unsupported (101) nanosheet comprising 8 cationic layers of orthorhombic Pca21-ZrO₂, polarized along c, with F⁻ adsorbates on the positive surface and fluorine substituted for oxygen on the negative, each at a coverage of 2 per 37 Å² | r2SCAN+rVV10 (remark: not checked against measurements) | average net cation charge from Bader analysis in cation layer 1, counted from the face with positive bound charge 2.65 e | average net cation charge from Bader analysis in cation layer 2, counted from the face with positive bound charge 2.68 e | average net cation charge from Bader analysis in cation layer 3, counted from the face with positive bound charge 2.67 e | average net cation charge from Bader analysis in cation layer 4, counted from the face with positive bound charge 2.68 e | average net cation charge from Bader analysis in cation layer 5, counted from the face with positive bound charge 2.68 e | average net cation charge from Bader analysis in cation layer 6, counted from the face with positive bound charge 2.67 e
a free-standing (001) film of 6 cation layers cut from tetragonal (P42/nmc) Hf0.5Zr0.5O2, indexed on a 3.6 × 3.6 × 5.2 Å cell, Hf and Zr in alternate planes, with 2 HF taken up on each face per 26 Å² cell | r2SCAN+rVV10 (remark: not checked against measurements; it may have no barrier to the lower form; only metastable) | average Bader charge per cation in cation layer 1 from each surface, both sides averaged 2.68 e | average Bader charge per cation in cation layer 2 from each surface, both sides averaged 2.69 e | average Bader charge per cation in cation layer 3 from each surface, both sides averaged 2.68 e
substrate-free HfO₂ film 6 cation layers thick, cut parallel to the (001) plane of the monoclinic P21/c crystal, adsorbate-free (2 × 1) surface unit cell | r2SCAN+rVV10 (remark: not checked against measurements) | average Bader charge per cation in cation layer 1 from each surface, both sides averaged 2.59 e | average Bader charge per cation in cation layer 2 from each surface, both sides averaged 2.65 e | average Bader charge per cation in cation layer 3 from each surface, both sides averaged 2.65 e
free-standing slab model of the anatase (I41/amd) TiO₂ (112) surface containing 8 cation layers, bare surfaces | r2SCAN+rVV10 (remark: not checked against measurements) | average Bader charge per cation in cation layer 1 from each surface, both sides averaged 2.25 e | average Bader charge per cation in cation layer 2 from each surface, both sides averaged 2.36 e | average Bader charge per cation in cation layer 3 from each surface, both sides averaged 2.36 e | average Bader charge per cation in cation layer 4 from each surface, both sides averaged 2.36 e
unsupported 8-cation-layer slab model of the (110) surface of cubic fluorite CeO₂ (Fm-3m), each face losing 1 O per 42 Å² and gaining 2 Cl for every O lost | r2SCAN+rVV10 (remark: not checked against measurements) | average Bader charge per cation in cation layer 1 from each surface, both sides averaged 2.33 e | average Bader charge per cation in cation layer 2 from each surface, both sides averaged 2.38 e | average Bader charge per cation in cation layer 3 from each surface, both sides averaged 2.39 e | average Bader charge per cation in cation layer 4 from each surface, both sides averaged 2.38 e
a free-standing (100) film of 9 cation layers cut from rock salt (Fm-3m) AlN, bare | r2SCAN+rVV10 (remark: not checked against measurements) | average Bader charge per cation in cation layer 1 from each surface, both sides averaged 2.44 e | average Bader charge per cation in cation layer 2 from each surface, both sides averaged 2.47 e | average Bader charge per cation in cation layer 3 from each surface, both sides averaged 2.47 e | average Bader charge per cation in cation layer 4 from each surface, both sides averaged 2.47 e | average Bader charge per cation in cation layer 5 from each surface, both sides averaged 2.47 e
unsupported (101) slab of rutile GeO₂ (space group P42/mnm) containing 6 cation layers, under -2% biaxial strain, clean surfaces | r2SCAN+rVV10 (remark: not checked against measurements) | average Bader charge per cation in cation layer 1 from each surface, both sides averaged 2.48 e | average Bader charge per cation in cation layer 2 from each surface, both sides averaged 2.60 e | average Bader charge per cation in cation layer 3 from each surface, both sides averaged 2.61 e